Calculated properties

1. triclinic ordered Ba0.75Sr0.25LaNSe (space group No. 1): DFT-HSE06 (remark: doubtful: it includes the strain energy of another functional's geometry) enthalpy of mixing ΔH_mix from the Pca21 end members BaLaNSe and SrLaNSe 5.778 meV per atom